First-principles data

GFN1-xTB (tight binding) gives Ge9Si25P2 (space group Cm) (far pair) a defect pairing energy (negative when pairing is favourable) of -0.231 eV.
PBE gives Si9C8As (space group Cm) (middle dopant pair) (remark: doubtful) a defect pairing energy (negative when pairing is favourable) of -1.038 eV.
SevenNet-l3i5 (machine-learned potential) gives MgAl7P8 (magnesium aluminum phosphide) (space group P-4m2) (distant dopant pair) a defect pairing energy (negative when pairing is favourable) of 0.309 eV.
RPBE gives B11SiAs2 (space group Cm) (middle dopant pair) (remark: doubtful: it includes the strain energy of another functional's geometry) a defect pairing energy (negative when pairing is favourable) of 1.101 eV.
PBEsol+D3 predicts that Si6CN7 (space group Pm) (near pair) (remark: doubtful: it includes the strain energy of another functional's geometry) has a defect pairing energy (negative when pairing is favourable) of 0.049 eV.
PBEsol gives Al5GeH18 (space group C2) (far pair) a defect pairing energy (negative when pairing is favourable) of -0.586 eV.
AM05 predicts that Cd3Ag2Hg10Te15 (cadmium silver mercury telluride) (space group P1) (near pair) (remark: doubtful: it includes the strain energy of another functional's geometry) has a defect pairing energy (negative when pairing is favourable) of 0.048 eV.
PBE predicts that Zn9Te8Cl (space group R3m) (distant dopant pair) (remark: doubtful: it includes the strain energy of another functional's geometry) has a defect pairing energy (negative when pairing is favourable) of 0.210 eV.
MACE-MPA-0 (machine-learned potential) predicts that Mg4Zn2O5Cl (space group P3m1) (distant dopant pair) (remark: doubtful: the cells may differ in a second way, such as a distortion that only some of them made, so their differences needn't come from the stated change) has a defect pairing energy (negative when pairing is favourable) of 1.867 eV.
SevenNet-0 (machine-learned potential) predicts that Sr3In6PbAs5 (strontium indium lead arsenide) (space group P31m) (near pair) has a defect pairing energy (negative when pairing is favourable) of 0.085 eV.
PET-OMat-S (machine-learned potential) gives the Ni-Pt compound NiPt7 (space group P4/mmm) (distant dopant pair) a defect pairing energy (negative when pairing is favourable) of -0.072 eV.
AM05 gives ordered Sn3Si6.5Ge10.5Al (space group P1) (distant dopant pair) (remark: doubtful: it includes the strain energy of another functional's geometry) a defect pairing energy (negative when pairing is favourable) of 0.280 eV.
MACE-MPA-0+D3(BJ) (machine-learned potential) gives Ga7FeSe8 (gallium iron selenide) (space group Cm) (middle dopant pair) a defect pairing energy (negative when pairing is favourable) of -0.198 eV.
rVV10 gives Al7SnSe6S2 (space group Cm) (middle dopant pair) (remark: doubtful) a defect pairing energy (negative when pairing is favourable) of -0.118 eV.
GFN1-xTB (tight binding) predicts that Ge3Si12P (space group P1) (middle pair) has a defect pairing energy (negative when pairing is favourable) of -0.230 eV.
WC gives BiSi15 (bismuth silicide) (space group P-1) (near pair) (remark: doubtful: it includes the strain energy of another functional's geometry) a defect pairing energy (negative when pairing is favourable) of 0.063 eV.
r2SCAN predicts that ordered BSi6.5Sn7.5 (space group Cm) (near pair) (remark: doubtful) has a defect pairing energy (negative when pairing is favourable) of 0.269 eV.
PET-OMat-S (machine-learned potential) predicts that GaSi5N8 (space group P-1) (distant dopant pair) has a defect pairing energy (negative when pairing is favourable) of 0.504 eV.
PBE predicts that Sr8H8Br7Cl (space group P4mm) (far pair) has a defect pairing energy (negative when pairing is favourable) of -0.005 eV.
PBE predicts that In3Al5GaN9 (indium aluminum gallium nitride) (space group Cm) (near pair) has a defect pairing energy (negative when pairing is favourable) of 0.011 eV.
PBEsol gives Si7Sb (space group R-3m) (distant dopant pair) a defect pairing energy (negative when pairing is favourable) of 0.101 eV.
PBE gives Al6InGeP6As2 (space group P1) (near pair) (remark: doubtful) a defect pairing energy (negative when pairing is favourable) of -0.088 eV.
MACE-MPA-0+D3(BJ) (machine-learned potential) gives Sr3Mg5AlSb6 (strontium magnesium aluminum antimonide) (space group C2/m) (distant dopant pair) a defect pairing energy (negative when pairing is favourable) of 0.088 eV.
PET-MAD-S 1.6 (machine-learned potential) predicts that MgCdZn4O5Cl (space group P1) (close pair) has a defect pairing energy (negative when pairing is favourable) of 1.250 eV.
PET-OMAD-S (machine-learned potential) predicts that Mo9B5P (space group Cmmm) (close pair) has a defect pairing energy (negative when pairing is favourable) of -0.045 eV.
PBE+D3(BJ) predicts that Si4O7N (space group P1) (middle dopant pair) (remark: doubtful: it includes the strain energy of another functional's geometry) has a defect pairing energy (negative when pairing is favourable) of -0.055 eV.
RPBE predicts that a sheet of BC8 (far pair) (remark: doubtful: it includes the strain energy of another functional's geometry) has a defect pairing energy (negative when pairing is favourable) of 0.281 eV.
GFN1-xTB (tight binding) gives Ga8As7S (space group P-4m2) (distant dopant pair) a defect pairing energy (negative when pairing is favourable) of -0.070 eV.
PBEsol predicts that In8RuP6As3 (space group Cm) (distant dopant pair) (remark: doubtful) has a defect pairing energy (negative when pairing is favourable) of -0.151 eV.
PET-OMAD-S (machine-learned potential) gives Na5MgAg2O4 (sodium magnesium silver oxide) (space group C2) (distant dopant pair) a defect pairing energy (negative when pairing is favourable) of 1.060 eV.
PET-MAD-S 1.6 (machine-learned potential) gives Sn2Pt2S2SbSe5 (space group Cm) (distant dopant pair) (remark: doubtful: it includes the strain energy of another functional's geometry) a defect pairing energy (negative when pairing is favourable) of 0.708 eV.
TPSS predicts that the Ru-Au compound Ru7Au (space group C2/c) (middle dopant pair) (remark: doubtful: it includes the strain energy of another functional's geometry) has a defect pairing energy (negative when pairing is favourable) of -0.160 eV.